Computed values

According to rev-vdW-DF2, SiHCl3 adsorbed on Ni-terminated δ-Ni2Si(100) (axes b < a < c) precovered with 5.7 Cl per nm² (cell cross-section 1.05 nm^2) has a shortest interfacial Si–Ni bond, adsorbate Si to surface Ni of 2.22 angstrom, a shortest interfacial H–Ni bond, adsorbate H to surface Ni of 1.51 angstrom, a shortest interfacial Cl–Ni bond, adsorbate Cl to surface Ni of 2.42 angstrom, a max. Cl-Si bond length (adsorbate) of 2.14 angstrom and a silicon–hydrogen bond length in the adsorbate of 1.89 angstrom.
According to rev-vdW-DF2, SiH3 adsorbed on Ni/Si-terminated NiSi(111) precovered with 7.8 Ni per nm² (1.16 nm² cell) (remark: an adsorbed state may be short-lived) has a shortest interfacial Si–Ni bond, adsorbate Si to surface Ni of 2.26 angstrom, a shortest interfacial H–Ni bond, adsorbate H to surface Ni of 1.61 angstrom and a max. Si-H bond length (adsorbate) of 1.75 angstrom.